Computed values

Crystal	Symmetry	Case	Theory	Remark	Result
pristine (-111) facet of monoclinic-phase ZrO2	-	ordered monolayer of the phosphonic acid C6H6F9O3P (R-PO(OH)2 → RPO3H* + H*, R = 1H,1H,2H,2H-perfluorohexyl, H* on a surface anion)	rev-vdW-DF2	not checked against measurements; a small difference, which magnifies errors; at one density or more, protons moved, so the layer isn't quite the equation's product	reaction energy per additional molecule as coverage goes from 2.25 to 3.38 nm⁻² (negative if favourable) -2.5 eV
amorphous In-Zn oxide (In:Zn = 1:3)	-	Zn atom (bonded to 4 O; to 5 O without the defect; 3.48 Å from the defect) at an O vacancy with one H 3.0 Å away (charge -1; as H on metal; the missing O was bonded to 1 In and 3 Zn; the metals nearest to the vacant site are Zn at 1.4 Å, Zn at 1.5 Å, In at 2.1 Å, Zn at 2.5 Å and Zn at 3.2 Å)	DFT-r2SCAN	such values missed their lab check; a learned potential made the glass; it may ionize in a larger cell; metals trap two of the electrons, and in HSE06 such forms are almost never as stable as charge +1	⁶⁷Zn quadrupole coupling C_Q (eQV_zz/h) 31.0 MHz; asymmetry parameter of the nuclear quadrupole interaction 0.38
W	Pm-3n	chromium diffusing by the vacancy mechanism, on W's site, paired with a vacancy of W	RPBE on r2SCAN geometries	not checked against measurements	migration energy along [100] 2.62 eV; upper bound on the migration barrier for three-dimensional diffusion 2.70 eV; E_saddle,max (solute hops) − E_min (solute–vacancy pair) 2.56 eV; vacancy–solute binding energy, positive for attraction -0.01 eV
Al(CH3)I2 adsorbed on η2-CuAl(001) terminated by Al and Cu (axes b < c < a)	-	-	RPBE//rev-vdW-DF2	the same calculation in rev-vdW-DF2 missed its lab check on binding energies	adsorption free energy in the harmonic approximation at 200 °C and 10 Pa 0.09 eV; adsorption free energy in the harmonic approximation at 300 °C and 10 Pa 0.37 eV; adsorption free energy in the harmonic approximation at 400 °C and 10 Pa 0.64 eV
protolytic cleavage of a ligand from HfCl4 by CH3CH(CH3)OH yielding Hf(CH3CH(CH3)O)Cl3 and HCl in the gas phase	-	-	PBE0-D3(BJ)//ωB97X-D3(BJ)	the same calculation in ωB97M-V missed its lab check on activation energies; the saddle lies below the separated products	activation enthalpy at 298 K relative to the separated reactants on the singlet surface -10.8 kJ/mol
HfO2(-111) (monoclinic, clean surface)	-	band of the antisymmetric C-H stretch of CH3 bonded to Si (5 modes per cell) at the reacting site after the step SiMe3Cl → SiMe3* + Cl*, 1.3 nm² cell	rev-vdW-DF2	such values missed their lab check in r2SCAN+rVV10; the product may have lower forms	intensity-weighted band centre (harmonic) 3009 cm-1
SiHCl3(a) → SiHCl2(a) + Cl(a) on Si-terminated NbSi2(10-12) predosed to a coverage of 16.3 F atoms/nm²	-	1.53 nm² cell	RPBE//rev-vdW-DF2	the surface itself rearranges; the layer has a lower arrangement that the search missed; the barrier may be too high, as the path starts above the reactants' lowest state; the layer rearranges into a higher form than its reference, and a lower one may exist; may include a further rebuilding of the surface; the reactant is unbound in this method, so this means little	E_TS − E_IS, with the adsorbed reactant as initial state 5.60 eV
OH adsorbed on low-cristobalite SiO2(101) with a surface NH2 density of 4.9 nm⁻²	-	coverage 0.61 per nm², intact	HSE06-D3//r2SCAN+rVV10	not checked against measurements; the surface is metastable, as it has a lower form; at best metastable, as a reacted form is lower in r2SCAN+rVV10	adsorption energy, negative when adsorption is favourable -0.43 eV
one Pb atom on free-standing monolayer 1H-MoS2 with O in place of one S of the upper face	-	where it lands from above	r2SCAN+rVV10	-	Bader charge of Pb 0.57 e; Hirshfeld magnetic moment of Pb 1.08 μ_B; spin moment of the whole cell (N↑ − N↓) 2 μ_B; shortest Pb–O distance d_min 2.34 Å
Ga-Zn-O in the amorphous phase (Ga:Zn at. ratio 1:2)	-	O atom (bonded to 4 Zn; 3.33 Å from the defect) at an O vacancy (charge 0; the missing O was bonded to 1 Ga and 3 Zn; nearest metals Ga at 1.4 Å, Zn at 1.6 Å, Zn at 2.2 Å, Zn at 2.3 Å and Zn at 3.2 Å)	HSE06 on r2SCAN geometries	such values missed their lab check; a learned potential made the glass; the sign means little, as η is near 1	¹⁷O QCC (C_Q) -2.01 MHz
ordered AlSb0.75As0.25	P-43m	substitutional platinum impurity at the aluminum site, an ordered alloy	DFT-HSE06	-	ZPL position for hole capture by a center of charge -1 0.74 eV; relaxation energy E_rel (hole capture, initial charge -1) 0.15 eV; average phonon energy for hole capture in charge state -1 24 meV; HR factor S, lower limit (h⁺ capture, charge state -1) 6.2; classical hole capture barrier (q = -1) 0.59 eV; peak emission energy E_em for hole capture at charge -1 (if radiative) 0.59 eV
HfSiO4	I41/amd	Zr on Si's site	DFT-HSE06	this charge state isn't settled	nearest-neighbour distance d_NN of Zr (neighbour: O), charge -2 1.91 Å; Zr off-site displacement, q = -2 0.38 Å; nearest-neighbour distance d_NN of Zr (neighbour: O), charge -4 1.97 Å; Zr off-site displacement, q = -4 0.32 Å
amorphous In-Ga-Zn oxide (In:Ga:Zn = 2:1:3)	-	metal atom (of those within 4 Å) whose 1s level changes most at interstitial H (charge +1)	HSE06 ΔSCF on r2SCAN geometries	not checked against measurements; a learned potential made the glass; without the cell's charged background, about 0.2 eV higher per unit of positive charge; some sites include a lasting rearrangement of the glass	mean shift in Ga 2p core-electron binding energy (ΔCEBE) across 4 sites where the atom is gallium, measured from that element's average in the defect-free film 0.14 eV; minimum Ga 2p core-level binding-energy shift over 4 Ga sites (relative to the Ga mean in the defect-free film) -0.17 eV; maximum ΔE_B(Ga 2p) over 4 Ga-occupied sites, referenced to the mean for Ga in the defect-free film 0.33 eV; mean shift in In 3d core-electron binding energy (ΔCEBE) across 12 sites where the atom is indium, measured from that element's average in the defect-free film 0.23 eV; minimum In 3d core-level binding-energy shift over 12 In sites (relative to the In mean in the defect-free film) -0.50 eV; maximum ΔE_B(In 3d) over 12 In-occupied sites, referenced to the mean for In in the defect-free film 0.69 eV
fluorinated α-Al2O3(0001) with 10.2 F/nm²	-	reaction Al(OH)2* + F* + H2O(g) → Al(OH)3* + HF(g) at a top Al atom (originally bonded to 3 F and 3 O), in a rebuilt form of the surface, 1.37 nm² cell	HSE06-D3(BJ)//r2SCAN+rVV10	not checked against measurements; a state may be metastable; the surface has many rebuilt forms, and lower ones may exist	ΔE of ligand uptake -0.08 eV
hydroxylated anatase TiO2(001), with 4.7 terminal OH per nm²	-	N atom (in C7H20NSi, which has no bond to the surface; bonded to H, 2 C and Si; donating an H bond to O) of reacted SiMe3(NEt2) (turned into C7H20NSi (with H from the slab, with no bond to the surface)), coverage 0.78 per nm²	r2SCAN ΔSCF on r2SCAN+rVV10 geometries	not checked against measurements; the real surface's full reconstruction is left out; other products may be lower	core-level N 1s binding-energy shift (relative to N bonded to 2 C and Si in gaseous SiMe3(NEt2)) 3.01 eV; initial-state part of the N 1s shift (relative to N bonded to 2 C and Si in gaseous SiMe3(NEt2)) 4.05 eV; final-state (screening) part of the N 1s shift (relative to N bonded to 2 C and Si in gaseous SiMe3(NEt2)) -1.04 eV
the reaction Sc(N(CH3)2)3* → Sc(CH3NCH2)(N(CH3)2)2* + H* on Al/Sc-terminated Al3Sc(111) precovered with 15.3 Al per nm²	-	2.03 nm² cell	RPBE//rev-vdW-DF2	the surface itself rearranges; an adsorbed state may be short-lived; the barrier may be far too high, as the path may not begin at the reactant's lowest pose; only an estimate, as no saddle converged	E_TS − E_IS, with the adsorbed reactant as initial state 1.47 eV
IrO2	P4_2/mnm	germanium impurity atoms dissolved, rich limits set by the pure elements or spontaneous vacancies, ignoring other compounds	DFT-r2SCAN	this method missed its lab check	Ir-rich equilibrium activation enthalpy of diffusion via V_Ir, with its most stable site as the zero of energy 8.77 eV; activation energy for Ir-vacancy-mediated diffusion at equilibrium under O-rich conditions, referenced to the most stable site 5.91 eV
gaseous nPr	-	name: propyl radical	binary-encounter-Bethe (BEB) theory on G0W0 levels//ωB97X-D3(BJ)	not checked against measurements	Maxwellian electron-impact ionization rate coefficient at T_e = 2 eV 2.3e-16 m³/s; Maxwellian electron-impact ionization rate coefficient at T_e = 3 eV 1.7e-15 m³/s; Maxwellian electron-impact ionization rate coefficient at T_e = 5 eV 1.1e-14 m³/s; Maxwellian electron-impact ionization rate coefficient at T_e = 10 eV 6e-14 m³/s
antipolar Pbca Hf0.5Zr0.5O2 co-doped with 3.12% La and 3.12% Gd on the cation sublattice and charge-compensated by 1.56% vacancies on the O sublattice	-	stress-free, one quasi-random Hf15Zr15LaGdO63 cell	HSE06 on r2SCAN+rVV10 geometries	not checked against measurements; 4f levels left out	calculated band gap E_g (counting any defect levels) 5.27 eV
reduced-density amorphous InGaZnO4 (ρ = 4.75 g cm⁻³)	-	O atom (of a hydroxyl; neighbours Ga at 1.94 Å (which has 4 O), Zn at 2.19 Å (4 O), Zn at 2.21 Å (4 O); H at 0.989 Å; 0.99 Å from the defect) at interstitial H (charge +1; as a hydroxyl; nearest metals Ga at 2.4 Å, Ga at 2.6 Å, Zn at 2.7 Å, Zn at 2.9 Å and In at 3.2 Å), 1 eV broadening, energy scale calibrated to ZnO's measured peak	r2SCAN with a full core hole	such values missed their lab check; a learned potential made the glass	E_onset (O K-edge, σ = 0.25 Mb) 533.75 eV; spectral centroid E_c of the oxygen K-edge absorption in the range 528 to 548 eV 539.23 eV; O K-edge XANES peak energy (peak 1 of 3) 535.3 eV; position of the 2nd of 3 oxygen K-edge absorption peaks 537.9 eV; position of the 3rd of 3 oxygen K-edge X-ray absorption peaks 539.4 eV
wurtzite ZnO	P63mc	Tc on Zn's site, charge +1, spin 2, about Cs symmetry, nucleus: Zn with 4 O at 1.95 to 1.96 Å, 3.41 Å from the atom with the most spin, mean of 2 alike	DFT-HSE06	the isotropic part lacks core polarization	⁶⁷Zn Fermi contact parameter a 2.82 MHz; Zn-67 anisotropic HFCC A_dip (A∥ = A_iso + 2A_dip) 0.24 MHz
cubic InP	F-43m	magnesium–phosphorus defect pair (Mg_In–P_In), charge 0, C1 symmetry, local vibrational mode: the 9th highest of 12 found about its light atoms, in a phonon gap	DFT-r2SCAN	further local modes may be missing	fractional contribution to the mode kinetic energy from one P neighbor 2.30 Å from the defect's P 0.04; mode kinetic energy fraction on the smaller contributor of 2 nearby In atoms 0.03; fractional contribution to the mode kinetic energy from one P neighbor 2.61 Å from the defect's P 0.03; squared amplitude of the normalised mass-weighted eigenvector on a P atom 2.51 Å from the defect Mg, smaller of 2 such values 0.02; tilt of the defect Mg atom's oscillation direction away from ⟨100⟩ 13 degrees
shorted metal-ferroelectric-metal structure of Pca2_1 ZrO2(001) with Mo(110) as top and bottom electrodes	-	8 cation planes thick, bcc Mo strained to fit the film, abrupt single-domain model, polarization counted from cubic fluorite, with 1/2 O added and 1/2 H added for each outermost cation at its top interface, polarized away from the top interface	PBEsol on r2SCAN+rVV10 geometries	not checked against measurements	out-of-plane E-field in the film (negative if depolarizing) 0.8 MV/cm
Si-Si bond oxidation by H2SO5 in water (silicon cluster model SiHF2-SiH3)	-	3 further explicit waters, etchant at 1 mol/L, its parts already together, multistep oxidation	ωB97M-V/C-PCM//B3LYP-D4	this method missed its lab check; the change with temperature is unreliable	log10 of the per-bond transition state theory rate in s⁻¹ at 80 °C with 1 M preformed etchant complex -1.9; log10 of the per-bond transition state theory rate in s⁻¹ at 130 °C with 1 M preformed etchant complex -1.2
ZrN	Fm-3m	Cr on Zr's site	DFT-r2SCAN	-	Bader charge on Cr 1.50 e; magnetic moment on the Cr atom 2.53 μ_B; closest Cr-N contact 2.20 Å
amorphous indium gallium zinc oxide with an atomic ratio of In:Ga:Zn = 3:2:1	-	In atom (bonded to 5 O and 1 H; to 6 O without the defect; 2.17 Å from the defect) at interstitial H (charge -1; as H on metal; nearest metals In at 1.8 Å, In at 2.2 Å, Zn at 2.8 Å, In at 3.2 Å and Ga at 3.4 Å)	DFT-r2SCAN	such values missed their lab check, which had only other elements; a learned potential made the glass; usually not the lowest form at this charge	C_Q (e²qQ/h) of ¹¹⁵In -275 MHz; asymmetry parameter of the nuclear quadrupole interaction 0.57
amorphous indium gallium zinc oxide with an atomic ratio of In:Ga:Zn = 10:1:1	-	O atom (bonded to 2 In and 1 Ga at 1.86 to 2.10 Å), defect-free, quenched sample 7	HSE06 on r2SCAN geometries	such values missed their lab check; a learned potential made the glass	¹⁷O QCC (C_Q) 5.70 MHz
(2×1) Si0.5Ge0.5(100) with one chlorine atom chemisorbed on each atom of the surface dimers	-	etch step (*Ge)(*Si)(*SiCl)GeCl + H(g) → (*Si)(*SiCl)GeHCl + *Ge• (H• breaking the Ge-Ge back bond), at a site with one Ge that starts bonded to Cl at 2.16, Si at 2.40, Si at 2.47 and Ge at 2.44 Å, whose 2.44 Å bond breaks, 1.22 nm² cell	r2SCAN+rVV10	one random arrangement of the alloy	ZPE(product) − ZPE(separated reactants) 0.20 eV
bare InAs(110) surface	-	etch step *InBr + Br2(g) → *InBr-Br + Br (on 1 As), where Br is shared with In (Br2 splitting its Br-Br bond; once the site has reacted with 1 Br2), 1.57 nm² cell	HSE06-D3(BJ)//r2SCAN+rVV10	not checked against measurements; other bonds change too; the product isn't quite the equation's	reaction energy ΔE_r from the isolated reactants to the product -2.41 eV
Pt(111), with a quarter layer of O in fcc hollows (2×2)	-	N atom (in C5H4N; bonded to 2 C, and to Pt of the surface) of reacted pyridine (split into C5H4N (on O and Pt) and H (on Pt)), coverage 0.94 per nm²	PBEsol ΔSCF on r2SCAN+rVV10 geometries	its lab check passed, but had no case like this; other products may be lower	BE(N 1s) relative to the Fermi edge with single-line experimental calibration 398.83 eV
gaseous Mo(NtBu)(NMe2)	-	name: (tert-butylimido)(dimethylamido)molybdenum	binary-encounter-Bethe (BEB) theory on Hartree-Fock orbitals with an ωB97M-V threshold	not checked against measurements	8 eV total electron ionisation (EI) cross-section 0.208 Å²; 10 eV total electron ionisation (EI) cross-section 0.868 Å²; 12 eV total electron ionisation (EI) cross-section 1.84 Å²
(CH3)3CNH2 adsorbed on Ir(111) with a precoverage of 7.8 NH nm⁻²	-	1.03 nm² cell	optB88-vdW//rev-vdW-DF2	the same calculation in rev-vdW-DF2 missed its lab check on clean surfaces; the layer has a lower arrangement that the search missed	surface binding energy of the adsorbate, E_b (negative if bound) -0.75 eV